First-principles data

r2SCAN gives Al2B2As3P (Pm) (remark: doubtful) a mean electron mass of 0.30 m_e.
LDA predicts that BAl3P2As2 (Pmm2) has a mean electron mass of 0.36 m_e.
PBEsol gives AlHfTaO6 (P42nm) a mean electron mass of 0.98 m_e.
HSE06 gives Au3AlGa2O6 (C2/m) a mean electron mass of 0.46 m_e.
r2SCAN predicts that Cu2Al2SSe3 (C2) has a mean electron mass of 0.18 m_e.
LAK predicts that MgTiRhIn (F-43m) has a mean electron mass of 1.17 m_e.
HISS predicts that Ca4Zr3O10 (I4/mmm) has a mean electron mass of 0.52 m_e.
WC predicts that LiZrRhSi (F-43m) has a mean electron mass of 0.46 m_e.
LDA predicts that AsSe5F (P1) (remark: doubtful) has a mean electron mass of 0.82 m_e.
r2SCAN gives Cd3Zn2SeTe4 (I-4m2) a mean electron mass of 0.10 m_e.
HSE12 gives HgIn2Te3Se (Cm) a mean electron mass of 0.13 m_e.
PBEsol predicts that B4N3P (Pm) has a mean electron mass of 0.42 m_e.